Simulation summary

crystal; space group; case; functional; result
RbMg2AsS; #119; on the lattice of RbCd2AsS; PET-MAD-S 1.6 (machine-learned potential); lowest Γ-point phonon frequency excluding acoustic modes (imaginary reported as negative) 45.55 cm⁻¹
Ca2CuAsO4; #123; -; GGA-PBE; lowest Γ-point phonon frequency excluding acoustic modes (imaginary reported as negative) -236.4 cm⁻¹
marcasite-type RuAs2; Pnnm; +0.75% uniaxial strain along [010]; GGA-PBE; lowest Γ-point phonon frequency excluding acoustic modes (imaginary reported as negative) 124.9 cm⁻¹
half-Heusler MgCuSb; F-43m; +1.5% biaxial strain in the (001) plane; PET-MAD-S 1.6 (machine-learned potential); lowest Γ-point phonon frequency excluding acoustic modes (imaginary reported as negative) 155.3 cm⁻¹
Pb3In2O5F2; #139; -; SevenNet-l3i5 (machine-learned potential); lowest Γ-point phonon frequency excluding acoustic modes (imaginary reported as negative) -150.0 cm⁻¹
pyrite-type NiAs2; Pa-3; -; GGA-PBE; lowest Γ-point phonon frequency excluding acoustic modes (imaginary reported as negative) 98.82 cm⁻¹
InAlO3; #160; -2.25% biaxial strain in the (10-10) plane; MACE-MPA-0 (machine-learned potential); lowest Γ-point phonon frequency excluding acoustic modes (imaginary reported as negative) 179.7 cm⁻¹
ordered Ta0.5Nb0.5As; #44; +0.5% biaxial strain in the (001) plane; GGA-PBEsol; lowest Γ-point phonon frequency excluding acoustic modes (imaginary reported as negative) 132.6 cm⁻¹
K2GeWF12; Cmmm; -; PET-MAD-S 1.6 (machine-learned potential); lowest Γ-point phonon frequency excluding acoustic modes (imaginary reported as negative) -39.01 cm⁻¹
Al2NP; #156; +2.4% biaxial strain in the (0001) plane; r2SCAN meta-GGA; lowest Γ-point phonon frequency excluding acoustic modes (imaginary reported as negative) 157.5 cm⁻¹
HfCo3C2; #191; -; MACE-MPA-0 (machine-learned potential); lowest Γ-point phonon frequency excluding acoustic modes (imaginary reported as negative) 81.36 cm⁻¹
TaSnS4; -; sheet; GGA-PBEsol; lowest Γ-point phonon frequency excluding acoustic modes (imaginary reported as negative) 14.71 cm⁻¹
ordered Sn0.75Ge0.25; #115; -2.4% biaxial strain in the (001) plane; r2SCAN meta-GGA; lowest Γ-point phonon frequency excluding acoustic modes (imaginary reported as negative) 44.61 cm⁻¹
HgIn; #187; -; r2SCAN meta-GGA; lowest Γ-point phonon frequency excluding acoustic modes (imaginary reported as negative) 31.15 cm⁻¹
ScCu2GaO4; #164; at 12 GPa; GGA-PBEsol; "lowest Γ-point phonon frequency excluding acoustic modes (imaginary reported as negative) 36.16 cm⁻¹; average high-frequency dielectric constant 6.261; orientationally averaged refractive index in the long-wavelength limit 2.502"
TaW5N6; Cm; -; PET-OMat-S (machine-learned potential); lowest Γ-point phonon frequency excluding acoustic modes (imaginary reported as negative) 81.12 cm⁻¹
Pt3NiGeSi3; #6; -; PET-OMat-S (machine-learned potential); lowest Γ-point phonon frequency excluding acoustic modes (imaginary reported as negative) 44.02 cm⁻¹
Hg5MnSe2Te4; #8; -; MACE-MPA-0 (machine-learned potential); lowest Γ-point phonon frequency excluding acoustic modes (imaginary reported as negative) 23.24 cm⁻¹
InSbSe2Te; -; sheet, on the lattice of BiSbSe2Te; GGA-PBEsol; lowest Γ-point phonon frequency excluding acoustic modes (imaginary reported as negative) 25.05 cm⁻¹
AuGaSeTe; R3m; -; SevenNet-0 (machine-learned potential); lowest Γ-point phonon frequency excluding acoustic modes (imaginary reported as negative) 32.19 cm⁻¹
Cu3Au-type Pd3Sn; -; -; PET-OMAD-S (machine-learned potential); lowest Γ-point phonon frequency excluding acoustic modes (imaginary reported as negative) 114.2 cm⁻¹
Sn2Si3CGe4; #160; -; PET-OMAD-S (machine-learned potential); lowest Γ-point phonon frequency excluding acoustic modes (imaginary reported as negative) 43.30 cm⁻¹
Mg2TiGeO6; #146; -; PET-OMat-S (machine-learned potential); lowest Γ-point phonon frequency excluding acoustic modes (imaginary reported as negative) 185.8 cm⁻¹
VSiC2; P3m1; -; PET-OMat-S (machine-learned potential); lowest Γ-point phonon frequency excluding acoustic modes (imaginary reported as negative) 92.26 cm⁻¹